PbSn4Te5 [I4/mmm], Sb(Sn) center (site 2 of 2), 12.5% Sb by LDA (remark: doubtful) -> total spin magnetic moment of the cell 0.259 Bohr magnetons, largest on-site spin moment 0.173 Bohr magnetons
ordered AlSb0.5As0.5 [P-4m2], Ge(As) center, 1 in 8 by LDA -> substitution energy E_sub 1.46 eV
NbRu2Al [P4/mmm] by PBE -> near-Fermi-level density of states (DOS, window half-width ≈ 0.2 eV) 0.294 states/eV per atom, mean Fermi speed 4.596 10⁵ m/s
BiSbI5Br, ultrathin sheet by PBE -> average distance from each atom to its closest neighbor 2.995 angstrom, thickness between the outermost atoms 3.680 angstrom, a-axis length 7.636 angstrom, cell parameter along the b axis 7.642 angstrom, average distance between I and its 2 nearest neighbours 3.086 angstrom, average distance between Br and its 2 nearest neighbours 2.901 angstrom
NaNbCl6 [P21/c] by HSE06@PBE -> computed direct band gap 3.874 eV
Sc4AlGaN6 [C2/m] by PET-OMat-S (machine-learned potential) -> aggregate shear-wave velocity VS 5.281 km s⁻¹, Debye temperature from elastic constants 788.0 K
BaPtSb [P-6m2], neutral V(Sb) center, 24-atom cell, from the pure elements by r2SCAN -> energy of formation 3.00 eV
rutile VO2 [P42/mnm], (001) surface, 7.0 Å film by PBEsol+U -> net magnetic moment μ 0.33 μB/atom
ordered In0.5Ga0.5Sb [P3m1] by PBE (remark: without LO-TO splitting) -> highest-frequency Γ mode without LO–TO splitting 194 cm^-1
ordered ScGa0.5Al0.5O3 [Cm], N(O) center (next to 1 Al, 1 Ga and 2 Sc), 1 in 24 by r2SCAN+D3(BJ)-ATM -> computed max. energy gap near EF 1.892 eV, computed occupied-unoccupied gap 1.207 eV
NiAl3 (010) [C2/m], 6.9 Å film by PBEsol -> near-Fermi-level density of states (DOS, window half-width ≈ 0.2 eV) 0.478 states/eV per atom
ordered GaSb0.75P0.25 [P-43m] by PBE -> atomic volume 27.5 Å³ per atom
L10 CoNi by r2SCAN -> near-Fermi-level density of states (DOS, window half-width ≈ 0.2 eV) 0.710 states/eV per atom, mean Fermi speed 4.394 10⁵ m/s, spin polarization P close to the Fermi level -64.48 %, largest on-site spin moment 1.926 Bohr magnetons [lab value: CoNi (Fm-3m): ordered moment = 1.8 μB (for Co, neutron diffraction)]
SrBi3, slab cut parallel to the (111) plane, about 12 Å thick, with Sn for the outermost Bi by PBEsol -> average distance from each atom to its closest neighbor 3.297 angstrom, thickness between the outermost atoms 8.843 angstrom, distance from a substituted site to the nearest host atom in the film 3.306 angstrom
ScBiSb2Se3Te3 [Pm], ultrathin sheet, 1 layer by PBE+D3(BJ) -> computed direct band gap 1.127 eV
NbSe2 [P63/mmc], ultrathin sheet, 3 layers by LDA -> work function φ 5.24 eV
Fe, (111) film, about 8 Å thick, with Mn for the outermost Fe by PW91 -> net magnetic moment μ 2.70 μB/atom
ZnAl2O4 [I41/amd], Hg(Al) center, 1 in 8 by PBEsol -> computed max. energy gap near EF 1.831 eV, computed occupied-unoccupied gap 0.000 eV
In2GaSb3 [P3m1], neutral Sb(In) center (site 1 of 2), under +2% of biaxial strain in the (0001) plane ({111} on the underlying cubic axes), 24-atom cell by LDA -> near-Fermi-level density of states (DOS, window half-width ≈ 0.4 eV) 0.182 states/eV per atom
Ge2Si (100) [I-4m2], 8.0 Å film, hydrogen-capped by PBE -> nucleus-to-nucleus film thickness excluding hydrogen atoms 5.974 angstrom, minimum pair distance r_min (H atoms omitted) 2.415 angstrom
21R-SiC, B(C) center (site 5 of 7), 14.3% B by PBE -> a-axis length 3.102 angstrom, lattice constant c 54.37 angstrom, average of the 4 shortest interatomic distances from the doping site 2.015 angstrom, lattice volume change on a per-atom basis 2.898 %
ordered Cs0.5K0.5H [R-3m], Ba(Cs) center, 1 in 7 by HSE06 -> computed max. energy gap near EF 3.269 eV, computed occupied-unoccupied gap 0.000 eV
MgPbO2 [P4mm], sheet, 1 layer by r2SCAN+rVV10 -> cleavage energy Ecl 0.26 J/m²
delta-Ni2Al3 (10-10) [P-3m1], 10.5 Å film by vdW-DF-C09 -> computed band gap 0.00 eV